| Formula | Functional | Remark | Result |
|---|---|---|---|
| adsorbed Mn monomer on compressively strained Ru(0001) (3%, biaxial) | transition-state theory on RPBE with r²SCAN+rVV10's prefactor | not checked against measurements; only a scale, as the barrier is under 3 kT | hopping rate per path in the easiest direction at 250 °C 1.3e+11 s⁻¹; hopping rate per path in the easiest direction at 400 °C 2.4e+11 s⁻¹ |
| single Mo adatom on Co(1 ML, pseudomorphic)/Rh(111) | transition-state theory on r²SCAN+rVV10 with PBEsol's prefactor | not checked against measurements; a lower route may have been missed; the adatom is metastable, as it's lower once it enters or rearranges the surface; it's partly embedded in the top layer; the added element's arrangement is assumed | hopping rate per path in the easiest direction at 25 °C 0.23 s⁻¹; hopping rate per path in the easiest direction at 100 °C 100 s⁻¹; hopping rate per path in the easiest direction at 250 °C 110000 s⁻¹; hopping rate per path in the easiest direction at 400 °C 5e+06 s⁻¹ |
| a single Bi adatom on Au(111) | transition-state theory on RPBE with r²SCAN+rVV10's prefactor | the same calculation in r2SCAN+rVV10 missed its lab check on barriers | hopping rate per path in the easiest direction at 25 °C 4.9e+09 s⁻¹; hopping rate per path in the easiest direction at 100 °C 1.6e+10 s⁻¹; hopping rate per path in the easiest direction at 250 °C 6.1e+10 s⁻¹ |
| single Cu adatom on Al(111) with 0.25 ML Ag substituted into the top layer | transition-state theory on r²SCAN+rVV10 | not checked against measurements; the added element's arrangement is assumed | hopping rate per path in the easiest direction at 25 °C 6.4e+07 s⁻¹; hopping rate per path in the easiest direction at 100 °C 5.5e+08 s⁻¹; hopping rate per path in the easiest direction at 250 °C 6.3e+09 s⁻¹; hopping rate per path in the easiest direction at 400 °C 2.4e+10 s⁻¹ |
| isolated Pb adatom on Pt(111) | transition-state theory on RPBE with r²SCAN+rVV10's prefactor | the same calculation in r2SCAN+rVV10 missed its lab check on barriers; only a scale, as the barrier is under 3 kT | hopping rate per path in the easiest direction at 250 °C 8.2e+10 s⁻¹; hopping rate per path in the easiest direction at 400 °C 1.5e+11 s⁻¹ |
| isolated Al adatom on Ag(100) | transition-state theory on r²SCAN+rVV10 | this method missed its lab check on barriers | hopping rate per path in the easiest direction at 25 °C 810 s⁻¹; hopping rate per path in the easiest direction at 100 °C 78000 s⁻¹; hopping rate per path in the easiest direction at 250 °C 1.4e+07 s⁻¹; hopping rate per path in the easiest direction at 400 °C 2.6e+08 s⁻¹ |
| single W adatom on Cu(100) with 0.25 ML Ag substituted into the top layer | transition-state theory on RPBE with r²SCAN+rVV10's prefactor | not checked against measurements; the adatom is metastable, as it's lower once it enters or rearranges the surface; the added element's arrangement is assumed | hopping rate per path in the easiest direction at 25 °C 130 s⁻¹; hopping rate per path in the easiest direction at 100 °C 16000 s⁻¹; hopping rate per path in the easiest direction at 250 °C 3.8e+06 s⁻¹; hopping rate per path in the easiest direction at 400 °C 8.1e+07 s⁻¹ |
| isolated Ni adatom on Ta(110) under 1.5% biaxial tensile strain | transition-state theory on PBEsol with r²SCAN+rVV10's prefactor | not checked against measurements | hopping rate per path in the easiest direction at 25 °C 1800 s⁻¹; hopping rate per path in the easiest direction at 100 °C 110000 s⁻¹; hopping rate per path in the easiest direction at 250 °C 1.3e+07 s⁻¹; hopping rate per path in the easiest direction at 400 °C 1.8e+08 s⁻¹ |
| isolated Na adatom on Pd(100) | transition-state theory on PBEsol | the same calculation in r2SCAN+rVV10 missed its lab check on barriers | hopping rate per path in the easiest direction at 25 °C 7.4e+09 s⁻¹; hopping rate per path in the easiest direction at 100 °C 2.3e+10 s⁻¹; hopping rate per path in the easiest direction at 250 °C 8.6e+10 s⁻¹ |
| adsorbed Au monomer on compressively strained Mo(110) (1.5%, biaxial) | transition-state theory on RPBE with r²SCAN+rVV10's prefactor | not checked against measurements; only a scale, as the barrier is under 3 kT | hopping rate per path in the easiest direction at 400 °C 3.1e+10 s⁻¹ |
| a single Cr adatom on Ir(100) | transition-state theory on r²SCAN+rVV10 | this method missed its lab check on barriers; functionals disagree on its spin | hopping rate per path in the easiest direction at 25 °C 0.37 s⁻¹; hopping rate per path in the easiest direction at 100 °C 150 s⁻¹; hopping rate per path in the easiest direction at 250 °C 150000 s⁻¹; hopping rate per path in the easiest direction at 400 °C 7e+06 s⁻¹ |
| isolated Au atom adsorbed on the basal plane of single-layer 1T-ZrS$_{2}$ | transition-state theory on HSE06//r²SCAN+rVV10 with r²SCAN+rVV10's prefactor | the same calculation in r2SCAN+rVV10 missed its lab check on barriers; the program warned about an electronic state; may depend on the cell and k-mesh | hopping rate per path in the easiest direction at 25 °C 9.7e+07 s⁻¹; hopping rate per path in the easiest direction at 100 °C 7e+08 s⁻¹; hopping rate per path in the easiest direction at 250 °C 6.7e+09 s⁻¹; hopping rate per path in the easiest direction at 400 °C 2.3e+10 s⁻¹ |
| a single Si adatom on monolayer MoTe2 | transition-state theory on PBEsol with r²SCAN+rVV10's prefactor | the same calculation in r2SCAN+rVV10 missed its lab check on barriers; assumes that the spin changes freely along the path; functionals disagree on its spin | hopping rate per path in the easiest direction at 25 °C 9.3e+09 s⁻¹; hopping rate per path in the easiest direction at 100 °C 2.2e+10 s⁻¹ |
| isolated Co adatom on Fe(100) | transition-state theory on RPBE | the same calculation in r2SCAN+rVV10 missed its lab check on barriers | hopping rate per path in the easiest direction at 25 °C 2.5e-06 s⁻¹; hopping rate per path in the easiest direction at 100 °C 0.011 s⁻¹; hopping rate per path in the easiest direction at 250 °C 170 s⁻¹; hopping rate per path in the easiest direction at 400 °C 36000 s⁻¹ |
| isolated In atom adsorbed on the basal plane of single-layer 1T-HfS$_{2}$ | transition-state theory on HSE06//r²SCAN+rVV10 with r²SCAN+rVV10's prefactor | the same calculation in r2SCAN+rVV10 missed its lab check on barriers; the program warned about an electronic state; may depend on the cell and k-mesh | hopping rate per path in the easiest direction at 25 °C 3.3e+10 s⁻¹ |